Simulation summary

formula & space group & system & theory & remark & result \\
\hline
CaPtSn & P31m & neutral C_i center, 27-atom supercell, elemental reference states & PBEsol & - & defect formation enthalpy ΔH_f 2.39 eV \\
Ga3Hf3Sb3Ti7 & P-62m & neutral Sb_i center, 32-atom supercell & optB86b-vdW & - & near-Fermi-level density of states (DOS, window half-width ≈ 0.4 eV) 0.721 states/eV per atom \\
Cr3PtZr8 & C222 & - & PBEsol & - & formation enthalpy -0.06 eV atom⁻¹ \\
Al5NAs4 & Cm & - & vdW-DF3-opt2 & - & theoretical E_g 0.54 eV \\
Au3SnSr2Zn4 & P-4m2 & - & r2SCAN & - & unit cell dimension a 4.443 Å; c lattice constant 10.99 Å \\
Mo2SSe2Te & Cm & two-dimensional crystal, 2-layer & r2SCAN+D3(BJ) & doubtful & ionization potential (IP) 5.43 eV \\
ScHfZn2 & Fm-3m & (110) surface, 9.3 Å film & LDA (VWN) & doubtful: it includes the strain energy of another functional's geometry & γ_surf 1.77 J/m^2 \\
Li2B2S5 & Cmcm & Si substituting for B, 1 in 8 & PBEsol & - & substitution energy 0.42 eV \\